DFT results

B3LYP-D4/C-PCM predicts that the third transition state in the aqueous cleavage of the Si-N bond of SiF3-NHSiF3 (a cluster model of silicon nitride) by F⁻ (3 further explicit waters, etchant at 1 mol/L, associative path; at this point: 3 H transfers) has an internuclear distance of the scissile Si–N bond to the leaving group of 1.910 angstrom and a modulus of the imaginary frequency ω<sub>i</sub> of 545 cm⁻¹.
B3LYP-D4/C-PCM predicts that the third intermediate in the aqueous cleavage of the Si-N bond of SiF3-NHSiH3 (a cluster model of silicon nitride) by water (2 further explicit waters, in pure water, associative path; at this point: adduct) has an internuclear distance of the scissile Si–N bond to the leaving group of 1.717 angstrom, a new Si–O bond length of 1.700 angstrom and an angle of the new bond relative to the bond to the leaving group of 124 °.
B3LYP-D4/C-PCM predicts that the first intermediate of Si-N bond cleavage by OH⁻ in the silicon nitride cluster model SiF<sub>3</sub>-N(SiH<sub>3</sub>)<sub>2</sub> in aqueous solution (6 further explicit waters, etchant at 1 mol/L, associative path; at this point: adduct) has an internuclear distance of the scissile Si–N bond to the leaving group of 1.746 angstrom, a new Si–O bond length of 1.663 angstrom and an angle of the new bond relative to the bond to the leaving group of 124 °.
B3LYP-D4/C-PCM predicts that the third saddle point along the aqueous acidic hydrolysis path of the Si-N bond of Si(NH<sub>2</sub>)<sub>2</sub>(OH)-NHSiH<sub>3</sub> (cluster model for silicon nitride) with H<sub>3</sub>O⁺ (4 further explicit waters, etchant at 1 mol/L, associative path; at this point: 2 H transfers) has an internuclear distance of the scissile Si–N bond to the leaving group of 1.736 angstrom and a modulus of the imaginary frequency ω<sub>i</sub> of 666 cm⁻¹.